PBE predicts that a Nb-for-Ti substitution in titanium(IV) oxide [Pnma, orthorhombic] (sublattice concentration 1/8) (remark: doubtful: it includes the strain energy of another functional's geometry) has an energy of substitution of 1.78 eV. revPBE predicts that a Sb-for-Si substitution (site 3 of 4) in silicon(IV) oxide [P1, triclinic] (sublattice concentration 1/8) has a computed largest E_g near the Fermi energy of 3.397 eV and a computed HOMO-LUMO energy gap ΔE_HL of 0.746 eV. In the lab, undoped SiO2 (amorphous, fused silica) shows a band gap of 9.0 eV (298 K). MACE-MPA-0 (machine-learned potential) gives Hf2Zr2CN3 [C2/m] a volume per atom of 12.1 Å^3/atom. r²SCAN gives a (110) film of TaNi2 (about 11 Å thick, with Fe for the outermost Ni) a computed energy gap of 0.00 eV. PBEsol predicts that Hf substituting for Bi in LiBiF6 [R-3] (1 in 4) has a cell spin magnetic moment of 1 μ_B and a max. atomic spin moment m_s of 0.144 μ_B. PBEsol gives a Si-for-Ge substitution in A15 V3Ge (sublattice concentration 1/8) an a-axis lattice constant of 4.700 Å, a mean distance between the dopant and its 12 nearest neighbours of 2.593 Å and a lattice volume change on a per-atom basis of -0.425 %. LAK predicts that Sn2Si2CGe3 [Pm, monoclinic] has a DOS near E_F (about ±0.4 eV) of 0.032 states/eV per atom. MEAM (force field) gives the Mn-Co compound MnCo3 [Pmmm, orthorhombic] (remark: without LO-TO splitting) a highest Γ-point phonon frequency of 246 cm-1. MACE-MPA-0 (machine-learned potential) predicts that an In-for-Pb substitution (next to 6 Te) in Pb2MgSeTe2 [P3m1, trigonal] (sublattice concentration 1/8) has an energy of substitution of 0.26 eV. PET-OMat-S+D3(BJ) (machine-learned potential) predicts that In2GaAl2N5 [Cm] has an E_f of -0.71 eV/atom. rSCAN predicts that an Al-for-Hg substitution (site 2 of 2) in Li-Mg-Hg compound Li3Mg3Hg2 [P-6m2, hexagonal] (sublattice concentration 1/6) (remark: doubtful) has a DOS near E_F (about ±0.4 eV) of 0.316 states/eV per atom. MS2 predicts that K5NaSb2 [P3m1] has a computed energy gap of 0.66 eV.